Computed values

crystal  space group  method  ρ [g/cm³]  energy above the lowest-energy combination of other phases [meV per atom]  cohesive energy [eV/atom]  measured
wurtz-stannite Ag2HgGeS4  Pmn21  r2SCAN  5.54  -6  3.03  Ag2HgGeS4 (orthorhombic): density = 5.629 g/cm³ (calculated from X-ray cell)